{"formula": "N2 Ti1 W1", "sg": "P-6m2, No. 187", "xc": "GGA-PBEsol", "near-Fermi-level density of states (DOS, window half-width ≈ 0.2 eV) [states/eV per atom]": 0.416, "average vF [10⁵ m/s]": 5.573}
{"formula": "cobalt distannide", "sg": "I4/mcm, No. 140", "case": "+1.2% uniaxial strain along [100]", "xc": "LDA (VWN)", "near-Fermi-level density of states (DOS, window half-width ≈ 0.2 eV) [states/eV per atom]": 0.503}
{"formula": "ZrSn2Se4Te2", "sg": "P3m1", "case": "-0.75% biaxial strain in the (0001) plane", "xc": "DFT-LDA", "near-Fermi-level density of states (DOS, window half-width ≈ 0.2 eV) [states/eV per atom]": 0.203, "elastic strain energy [meV per atom]": 1.006, "average in-plane stress (tensile positive) [GPa]": -0.832}
{"formula": "La2TiTe", "sg": "R-3m", "case": "on the lattice of La2IrTe", "xc": "GGA-PBEsol", "near-Fermi-level density of states (DOS, window half-width ≈ 0.2 eV) [states/eV per atom]": 1.462, "average vF [10⁵ m/s]": 2.192, "spin polarization near the Fermi level [%]": 41.72, "largest local magnetic moment (spin contribution) [μB]": 1.423}
{"formula": "Ag1 Cu3 La2", "sg": "Pmm2, No. 25", "xc": "HSE", "near-Fermi-level density of states (DOS, window half-width ≈ 0.2 eV) [states/eV per atom]": 0.532}
{"formula": "Ag1 Al3 Ge2 Mg3", "sg": "P-62m, No. 189", "xc": "WC", "near-Fermi-level density of states (DOS, window half-width ≈ 0.2 eV) [states/eV per atom]": 0.310}
{"formula": "Cd2 O3 Sr1", "sg": "Cmmm, No. 65", "xc": "GGA-PBEsol", "near-Fermi-level density of states (DOS, window half-width ≈ 0.2 eV) [states/eV per atom]": 0.138}
{"formula": "Fe3 V1", "sg": "Pm-3m, No. 221", "case": "+0.5% uniaxial strain along [111]", "xc": "GGA-PBEsol", "remark": "doubtful", "near-Fermi-level density of states (DOS, window half-width ≈ 0.2 eV) [states/eV per atom]": 0.951, "average vF [10⁵ m/s]": 3.660, "spin polarization near the Fermi level [%]": -35.18, "largest local magnetic moment (spin contribution) [μB]": 1.099, "elastic strain energy [meV per atom]": 0.339, "σ_uniaxial (tensile > 0) [GPa]": 2.036}
{"formula": "Au2 In1 Sn1", "sg": "I-4m2, No. 119", "xc": "r²SCAN", "near-Fermi-level density of states (DOS, window half-width ≈ 0.2 eV) [states/eV per atom]": 0.346, "average vF [10⁵ m/s]": 10.51, "ħω_p (directional average) [eV]": 7.514, "intraband plasma frequency ωp (E ∥ ab) [eV]": 7.549, "intraband plasma frequency ωp (E ∥ c) [eV]": 7.444, "ρ0λ averaged over transport directions [10⁻¹⁶ Ω m²]": 10.66}
{"formula": "Cu1 Pt3 Y2", "sg": "R-3m, No. 166", "xc": "OFR2", "near-Fermi-level density of states (DOS, window half-width ≈ 0.2 eV) [states/eV per atom]": 0.522}
{"formula": "La1 O1 Ti1 Y2", "sg": "P4/mmm, No. 123", "xc": "DFT-LDA", "near-Fermi-level density of states (DOS, window half-width ≈ 0.2 eV) [states/eV per atom]": 1.101}
{"formula": "Ti5 Zr1", "sg": "P-62m, No. 189", "case": "on the lattice of Ti5Ta", "xc": "r²SCAN+rVV10", "near-Fermi-level density of states (DOS, window half-width ≈ 0.2 eV) [states/eV per atom]": 0.953}
{"formula": "Zr2CO", "sg": "R3m", "xc": "WC", "near-Fermi-level density of states (DOS, window half-width ≈ 0.2 eV) [states/eV per atom]": 0.161, "average vF [10⁵ m/s]": 4.033}
{"formula": "In2 Nb1 Rh3", "sg": "P4/mmm, No. 123", "xc": "HSE", "near-Fermi-level density of states (DOS, window half-width ≈ 0.2 eV) [states/eV per atom]": 0.412, "Hill-averaged shear modulus GH [GPa]": 74.90, "aggregate Young's modulus Y (VRH) [GPa]": 198.4, "C11 [GPa]": 265.7, "C12 [GPa]": 136.8, "C13 [GPa]": 155.9}
{"formula": "Al1 Mo1", "sg": "P63/mmc, No. 194", "case": "on the lattice of TaAl", "xc": "MS2", "near-Fermi-level density of states (DOS, window half-width ≈ 0.2 eV) [states/eV per atom]": 0.677, "average vF [10⁵ m/s]": 5.701}
{"formula": "Ga1 Hf2 O1", "sg": "R3m, No. 160", "xc": "HSE", "near-Fermi-level density of states (DOS, window half-width ≈ 0.2 eV) [states/eV per atom]": 0.406, "average vF [10⁵ m/s]": 4.086}
{"formula": "Cu1 In2 Zr1", "sg": "P4/mmm, No. 123", "xc": "GGA-PBEsol", "near-Fermi-level density of states (DOS, window half-width ≈ 0.2 eV) [states/eV per atom]": 0.367, "average vF [10⁵ m/s]": 5.862, "Hill-averaged shear modulus GH [GPa]": 58.74, "aggregate Young's modulus Y (VRH) [GPa]": 148.6, "C11 [GPa]": 166.7, "C12 [GPa]": 72.51}
{"formula": "Ge1 Sc2 Se1", "sg": "R-3m, No. 166", "case": "+1.12% shear strain between [0001] and [1-100]", "xc": "r²SCAN+D3(BJ)+SOC", "near-Fermi-level density of states (DOS, window half-width ≈ 0.2 eV) [states/eV per atom]": 0.165, "average vF [10⁵ m/s]": 5.662, "elastic strain energy [meV per atom]": 0.543, "stress in shear [GPa]": 0.767}
{"formula": "1T-tantalum(IV) selenide", "case": "-1.6% uniaxial strain along [11-20]", "xc": "BEEF-vdW", "near-Fermi-level density of states (DOS, window half-width ≈ 0.2 eV) [states/eV per atom]": 0.544, "average vF [10⁵ m/s]": 4.956, "elastic strain energy [meV per atom]": 2.293, "σ_uniaxial (tensile > 0) [GPa]": -1.888}
{"formula": "Fe1 Mg1 Pt2", "sg": "P4/mmm, No. 123", "xc": "HSE", "near-Fermi-level density of states (DOS, window half-width ≈ 0.2 eV) [states/eV per atom]": 0.232, "spin polarization near the Fermi level [%]": -27.32, "largest local magnetic moment (spin contribution) [μB]": 3.699}
{"formula": "Mg2 Si2 Sr1", "sg": "I4/mmm, No. 139", "case": "on the lattice of BaMg2Si2", "xc": "r²SCAN", "near-Fermi-level density of states (DOS, window half-width ≈ 0.2 eV) [states/eV per atom]": 0.205, "intraband plasma frequency ωp (E ∥ ab) [eV]": 2.417, "intraband plasma frequency ωp (E ∥ c) [eV]": 2.590, "ρλ perpendicular to the c-axis [10⁻¹⁶ Ω m²]": 45.76}
{"formula": "Cd4 Sr1", "sg": "I4/mmm, No. 139", "xc": "rev-vdW-DF2", "near-Fermi-level density of states (DOS, window half-width ≈ 0.2 eV) [states/eV per atom]": 0.524}
{"formula": "Al1 Cr1", "sg": "Pm-3m, No. 221", "xc": "BEEF-vdW", "remark": "not the ground state", "near-Fermi-level density of states (DOS, window half-width ≈ 0.2 eV) [states/eV per atom]": 0.459, "average vF [10⁵ m/s]": 3.922, "spin polarization near the Fermi level [%]": -37.07, "largest local magnetic moment (spin contribution) [μB]": 2.511}
{"formula": "C1 Hf1 Ti1", "sg": "Pmn21, No. 31", "xc": "optB86b-vdW", "near-Fermi-level density of states (DOS, window half-width ≈ 0.2 eV) [states/eV per atom]": 0.659}
{"formula": "Co4 Hf1 Ir1", "sg": "F-43m, No. 216", "xc": "HSE", "remark": "doubtful: the k-mesh, or the interpolation on it, may be too coarse", "near-Fermi-level density of states (DOS, window half-width ≈ 0.2 eV) [states/eV per atom]": 0.587, "spin polarization near the Fermi level [%]": -9.65}
{"formula": "Hg3 Pt2 Sr1", "sg": "P6/mmm, No. 191", "xc": "GGA-PBEsol", "near-Fermi-level density of states (DOS, window half-width ≈ 0.2 eV) [states/eV per atom]": 0.408}
{"formula": "Al1 Cd4", "sg": "Immm, No. 71", "xc": "WC", "remark": "doubtful", "near-Fermi-level density of states (DOS, window half-width ≈ 0.2 eV) [states/eV per atom]": 0.327}
{"formula": "Au1 Cu1 La1 Mg1", "sg": "R3m, No. 160", "xc": "r²SCAN", "near-Fermi-level density of states (DOS, window half-width ≈ 0.2 eV) [states/eV per atom]": 0.644, "average vF [10⁵ m/s]": 5.065, "ħω_p (directional average) [eV]": 4.922, "intraband plasma frequency ωp (E ∥ ab) [eV]": 5.540, "intraband plasma frequency ωp (E ∥ c) [eV]": 3.363, "ρ0λ averaged over transport directions [10⁻¹⁶ Ω m²]": 12.03}
{"formula": "Al1 Ta1 Zn6", "sg": "P4/mmm, No. 123", "xc": "DFT-LDA", "near-Fermi-level density of states (DOS, window half-width ≈ 0.2 eV) [states/eV per atom]": 0.360}
{"formula": "PbGe3", "sg": "P-4m2", "case": "on the lattice of SnGe3", "xc": "WC", "near-Fermi-level density of states (DOS, window half-width ≈ 0.2 eV) [states/eV per atom]": 0.095}
{"formula": "ordered Sn0.5Ge0.25Si0.25As", "sg": "I-42m, No. 121", "xc": "GGA-PBEsol", "remark": "doubtful: it relaxed to a cell whose proportions differ from the given one's by over 8%", "near-Fermi-level density of states (DOS, window half-width ≈ 0.2 eV) [states/eV per atom]": 0.364, "C11 [GPa]": 107.7, "C12 [GPa]": 66.79, "C13 [GPa]": 34.51, "C33 [GPa]": 28.75, "C44 [GPa]": 15.28}
{"formula": "Ba1 Bi2 La1 Ni2", "sg": "P-3m1, No. 164", "xc": "AM05", "near-Fermi-level density of states (DOS, window half-width ≈ 0.2 eV) [states/eV per atom]": 0.989}